formula & theory & remark & result \\
\hline
Cu on S's site in free-standing monolayer 2H-WS2 & r²SCAN+rVV10 & - & most stable charge state for E$_{F}$ at midgap 0.00 e \\
substitutional Pd on the S site in a freestanding pentagonal PdS$_{2}$ monolayer & rev-vdW-DF2 & - & most stable charge state for E$_{F}$ at midgap 0.00 e \\
vacancy on an inner site of N in free-standing monolayer MoSi2N4 & r²SCAN+rVV10 & - & most stable charge state for E$_{F}$ at midgap 0.00 e \\
V in place of W in free-standing 2H-WTe$_{2}$ (monolayer) & r²SCAN+rVV10 & - & most stable charge state for E$_{F}$ at midgap -1 e \\
Si_Se defect in a free-standing InSe monolayer & HSE06 & a charge is only barely stable & most stable charge state for E$_{F}$ at midgap 0.00 e; highest stable charge state 2 e; most negative stable charge state -1 e \\
P_Se–V_Se complex with the vacancy across the layer in free-standing monolayer 2H-WSe$_{2}$ & rev-vdW-DF2 & - & most stable charge state for E$_{F}$ at midgap -1 e \\
Re on Zr's site in free-standing monolayer ZrNCl (β) & HSE06 & a further charge may be stable & most stable charge state for E$_{F}$ at midgap 1 e; highest stable charge state 2 e; most negative stable charge state 0.00 e \\
free-standing 2H-MoSe$_{2}$ monolayer with an adsorbed Sn atom & rev-vdW-DF2 & - & most stable charge state for E$_{F}$ at midgap 0.00 e \\